Within PET-MAD-S 1.6 (machine-learned potential), 2H-SiC (P63mc) (started as wurtzite) is found to have a shear modulus (Hill average) of 171.6 GPa, a Young's modulus (Hill average) of 402.8 GPa, an elastic constant C11 of 459.7 GPa, an elastic constant C12 of 104.1 GPa, an elastic constant C13 of 55.55 GPa and an elastic constant C33 of 504.5 GPa. As measured, SiC (mixed 4H and 6H, P63mc) has a Young's modulus of 440 GPa (ceramic, 1 wt% C added, 0.22 wt% O in powder, mainly 6H). As measured, SiC (phase not stated) has a shear modulus of 183 GPa (ceramic, pressureless sintered, density 3163 kg/m3). Ni2InBi (Pmn21, #31) (+2.4% uniaxial deformation along [010]) was studied in DFT (PBE), where its density of states within about 0.2 eV of the Fermi level equals 0.691 states/eV per atom, its energy relative to the unstrained cell equals 1.449 meV/atom and its uniaxial stress, positive in tension equals 0.916 GPa. Within CHGNet 0.3.0+D3(BJ) (machine-learned potential), ordered ZrSn0.5Si0.5O4 (I-4m2, #119) (-1% (001) biaxial strain) is found to have an energy relative to the unstrained cell of 2.195 meV/atom and a mean in-plane stress, positive in tension of -2.797 GPa. Within DFT (PBEsol), SrMgHfZrO6 (Pmm2, #25) (remark: doubtful) is found to have a hole mass (harmonic mean over directions) of 1.843 m_e. Within DFT (PBE), LuScTa2O8 (Cm) is found to have a volume of 14.6 Å³ per atom. Within DFT (PBE), Mg2AuCd (Fm-3m) is found to have a density of states within about 0.2 eV of the Fermi level of 0.283 states/eV per atom and a mean Fermi velocity of 12.82 10⁵ m/s. Within MACE-MPA-0 (machine-learned potential), Pt6AgIn (P4/mmm, #123) (+1% (110) biaxial strain) is found to have an energy relative to the unstrained cell of 2.536 meV/atom and a mean in-plane stress, positive in tension of 2.505 GPa. Within SCAN, ordered InAs0.5Sb0.5 (P3m1, #156) is found to have a formation energy of -0.23 eV per atom.